{"formula": "SrCu₂Zn₂", "sg": "C2/c", "xc": "r2SCAN", "imaginary part of the dielectric constant due to interband transitions at 3 eV": 5.4, "imaginary part of the dielectric constant due to interband transitions at 5 eV": 3.8}
{"formula": "Ca3Mg2Pt3In", "sg": "Amm2", "xc": "r2SCAN", "imaginary part of the dielectric constant due to interband transitions at 3 eV": 7.9, "imaginary part of the dielectric constant due to interband transitions at 5 eV": 4.1}
{"formula": "MoNi2Pd", "sg": "P4/mmm", "xc": "r2SCAN", "imaginary part of the dielectric constant due to interband transitions at 3 eV": 20, "imaginary part of the dielectric constant due to interband transitions at 5 eV": 7.2}
{"formula": "LaPtCuSn₂", "sg": "I4̄m2", "xc": "r2SCAN", "imaginary part of the dielectric constant due to interband transitions at 3 eV": 11, "imaginary part of the dielectric constant due to interband transitions at 5 eV": 9.2}
{"formula": "K₃Pd₃As₂", "sg": "R3̄m", "xc": "r2SCAN+rVV10", "imaginary part of the dielectric constant due to interband transitions at 0.5 eV": 35, "imaginary part of the dielectric constant due to interband transitions at 0.75 eV": 18, "imaginary part of the dielectric constant due to interband transitions at 1 eV": 11, "imaginary part of the dielectric constant due to interband transitions at 1.25 eV": 9.5, "imaginary part of the dielectric constant due to interband transitions at 1.5 eV": 8.4, "imaginary part of the dielectric constant due to interband transitions at 2 eV": 3.7}
{"formula": "MgZr₂TiN", "sg": "P4/mmm", "xc": "r2SCAN", "imaginary part of the dielectric constant due to interband transitions at 3 eV": 15, "imaginary part of the dielectric constant due to interband transitions at 5 eV": 5.9}
{"formula": "La3Ru2Sn7", "sg": "Cmmm", "xc": "r2SCAN", "imaginary part of the dielectric constant due to interband transitions at 3 eV": 14, "imaginary part of the dielectric constant due to interband transitions at 5 eV": 9.4}
{"formula": "MoCoGa", "sg": "I4mm", "xc": "r2SCAN", "imaginary part of the dielectric constant due to interband transitions at 0.5 eV": 32, "imaginary part of the dielectric constant due to interband transitions at 0.75 eV": 26, "imaginary part of the dielectric constant due to interband transitions at 1 eV": 27, "imaginary part of the dielectric constant due to interband transitions at 1.25 eV": 29, "imaginary part of the dielectric constant due to interband transitions at 1.5 eV": 38, "imaginary part of the dielectric constant due to interband transitions at 2 eV": 30}